{"compound": "aqueous-phase [GeCl2(OH)]−", "system": "trigonal pyramid, spin singlet", "method": "ωB97M-V/SMD//B3LYP-D4 with no outer waters", "Ge-Cl bond order (Wiberg)": 0.69, "Ge-OH bond order (Wiberg)": 0.76}
{"compound": "aqueous species GeOCl(OH)²⁻", "system": "trigonal pyramid, spin singlet", "method": "ωB97M-V/SMD//B3LYP-D4 with no outer waters", "Ge-Cl bond order (Wiberg)": 0.31, "Ge–O(oxo) Wiberg bond order": 1.17, "Ge-OH bond order (Wiberg)": 0.64}